DFT results

At the DFT (LDA) level, cubic ordered Na2Se0.25S0.75 (space group Pm-3m, cubic) (remark: doubtful: it includes the strain energy of another functional's geometry) shows a formation energy referenced to the Fm-3m phases of Na2S and Na2Se of 3.201 meV per atom.